Computed values

## amorphous Si3N4 with surface densities of 4.3 NH2 and 4.3 NH per nm², reaction [C5H7O2]* + Ru(EtCp)2 → EtCp* + [C5H7O2]Ru(EtCp) (Ru(EtCp)2 = bis(ethylcyclopentadienyl)ruthenium) at a full inhibitor layer of acetylacetone (enol) (bound by Hacac + NH2* → C5H7O2* + NH3; 3.4 per nm²), 10 Pa gas pressure, 1.16 nm² cell
transition-state theory on rev-vdW-DF2//r2SCAN+rVV10 results
remark: not checked against measurements; from a constrained structure, not a true saddle; its edge-sharing tetrahedra may be unusually reactive; one patch of a glass that a learned potential made; the slab has a lower form; with estimated vibrations
decadic logarithm of the rate coefficient in s⁻¹ for reaction out of the adsorbed state at 250 °C: -59.8

## amorphous SiO2 with 4.1 OH per nm², N atom (in C16H41HfN4; bonded to 2 C and Hf; N-C 1.46 Å, N-Hf 2.01 Å) of reacted Hf(NEt2)4 (turned into C16H41HfN4 (with H from the slab, on O)), coverage 0.34 per nm²
HSE06 ΔSCF on r2SCAN+rVV10 geometries results
remark: not checked against measurements; one small patch, and a learned potential made the glass; the surface is metastable, as it has a lower form; other products may be lower
core-level N 1s binding-energy shift (relative to N bonded to 2 C and Hf in gaseous Hf(NEt2)4): 0.26 eV

## 5-atom silver cluster adsorbed on the hydrogen-passivated 4H-SiC(0001) surface (one H per outermost Si), unreacted on the surface
r2SCAN+rVV10 results
remark: this method missed its lab check; the flat form isn't level
energy of the heaped or upright form less the flat-lying form: 0.00 eV

## isolated neutral Li–Ru atom pair, lowest electronic state found, interaction energy divided by the bare nuclear Coulomb repulsion
scalar-relativistic r2SCAN results
remark: not checked against measurements
screening function at r = 1.4 Å: 0.00255
screening function at r = 1.5 Å: 0.00164
screening function at r = 1.6 Å: 0.000935
screening function at r = 1.8 Å: -0.000177
screening function at r = 2 Å: -0.00107

## aniline adsorbed on a free monolayer of h-BN, coverage 0.74 per nm², intact
r2SCAN+rVV10 results
remark: not checked against measurements
adsorption energy (negative if bound): -0.57 eV

## gas-phase dissociative electron attachment e⁻ + TaCl5(PMe3) → TaCl4(PMe3) + Cl⁻
PBE0-D3(BJ)//ωB97X-D3(BJ) results
remark: not checked against measurements
thermodynamic threshold (T = 0 K): 0.17 eV

## dissociative electron attachment to gas-phase C2HCl3 giving CCl2CH⁻ (a weakly bound complex of fragments) + Cl, parent molecule: trichloroethylene
PBE0-D3(BJ)//ωB97X-D3(BJ) results
remark: not checked against measurements
thermodynamic threshold (T = 0 K): 1.29 eV

## unsupported w-AlN(0001) film (P6_3mc, 7 cation layers), (2×2) surface cell, OH⁻ on the positive face and H⁺ on the negative face, 3 of each added per 33 Å²
r2SCAN+rVV10 results
remark: not checked against measurements
relaxation of the metal-layer spacing d_1,2 compared with the bulk crystal (first layer on the positive side of the polarization): 8.6 %
relaxation of the metal-layer spacing d_2,3 compared with the bulk crystal (first layer on the positive side of the polarization): 0.3 %
relaxation of the metal-layer spacing d_3,4 compared with the bulk crystal (first layer on the positive side of the polarization): 0.5 %
relaxation of the metal-layer spacing d_4,5 compared with the bulk crystal (first layer on the positive side of the polarization): 0.5 %
relaxation of the metal-layer spacing d_5,6 compared with the bulk crystal (first layer on the positive side of the polarization): 0.5 %
relaxation of the metal-layer spacing d_6,7 compared with the bulk crystal (first layer on the positive side of the polarization): 0.6 %

## reaction Ru(Me-amd)2* + O* → Ru(CH3NC(CH3)NCH2)(Me-amd)* + OH* on Ru(0001), Me-amd: N,N'-dimethylacetamidinate
rev-vdW-DF2 results
remark: this method puts whole depositions too far uphill
ΔE of reaction with adsorbates at infinite separation: 0.30 eV

## the reaction Ti(C2H5)F3* + H* → TiF3* + C2H6* on Al-terminated Al3Ti(110)
harmonic transition-state theory on rev-vdW-DF2 results
remark: this method missed its lab check on barriers
200 °C forward rate constant per site at unit coverages, log10(k/s⁻¹): 5.4
300 °C forward rate constant per site at unit coverages, log10(k/s⁻¹): 6.9
400 °C forward rate constant per site at unit coverages, log10(k/s⁻¹): 7.9
log10 kb (s⁻¹ per site, unit coverages) at 300 °C: 5.7

## a-Ta2O5 (4.7 OH/nm²), reaction MoCl5 → MoCl4* + Cl* at a full inhibitor layer of ethanol (bound by EtOH + OH* → C2H5O* + H2O; 4.7 per nm²), 1.27 nm² surface unit cell
HSE06-D3(BJ)//r2SCAN+rVV10 results
remark: not checked against measurements; in the adsorbed product the ligand only bridges to the surface; one patch of a glass that a learned potential made; the slab has a lower form
ΔE_rxn (separated reactants → adsorbed products): -0.34 eV

## As-terminated In0.5Ga0.5As(001)/Al2O3 heterostructure, Al atom (bonded to 5 O at 1.76 to 2.17 Å; 5.2 Å into the amorphous Al2O3 from the interface) in a stack
HSE06 results
remark: one small model of the interface; the alloy is an ordered stand-in
IAO atomic charge of aluminum in the electronic ground state: 1.33 e

## Cu native-oxide surrogate, Cu2O(100) with 5.6 bridging OH per square nanometer, reaction Ru(tmm)(CO)3 → Ru(tmm)(CO)2* + CO (Ru(tmm)(CO)3 = tricarbonyl(trimethylenemethane)ruthenium) at a full inhibitor layer of aniline (bound by aniline + OH* → C6H6N* + H2O; 4.2 per nm²), 10 Pa gas pressure, 1.43 nm² cell
transition-state theory on rev-vdW-DF2//r2SCAN+rVV10 results
remark: not checked against measurements; from a constrained structure, not a true saddle; with estimated vibrations
decadic logarithm of the rate coefficient in s⁻¹ for reaction out of the adsorbed state at 250 °C: -29.4

## surface reaction CHC(O)CHC(C)O* + O* ⟶ CC(O)CHC(C)O* + OH* on the Mo(111) slab
harmonic transition-state theory on r2SCAN+rVV10//rev-vdW-DF2 results
remark: the same calculation in rev-vdW-DF2 missed its lab check on barriers
200 °C forward rate constant per site at unit coverages, log10(k/s⁻¹): 1.2
300 °C forward rate constant per site at unit coverages, log10(k/s⁻¹): 3.3
400 °C forward rate constant per site at unit coverages, log10(k/s⁻¹): 4.8
log10 kb (s⁻¹ per site, unit coverages) at 300 °C: 9.0

## Ni3Si in Pm-3m, B_i migration, in 1 bar B2H6 + 1 bar H2, dilute limit assumed, compound phases excluded
PBEsol + harmonic transition-state theory on rescaled r2SCAN geometries and vibrations results
remark: not checked against measurements; beyond the dilute limit, so only a formal value
log₁₀ of the permeability Φ (atoms m⁻¹ s⁻¹) at 400 °C: 11.4
log₁₀ of the permeability Φ (atoms m⁻¹ s⁻¹) at 800 °C: 17.7

## amorphous HfO2 with 6.7 OH per nm², Si atom (bonded to 4 Cl, and to 2 O of the surface) of intact adsorbed SiCl4, coverage 0.84 per nm²
PBEsol ΔSCF on r2SCAN+rVV10 geometries results
remark: its lab check passed, but had no case like this; one small patch, and a learned potential made the glass; at best metastable, as a reacted form is lower
Si 2p3/2 BE (vs. E_vac of the adsorbate-free surface, one-point calibration to experiment): 107.44 eV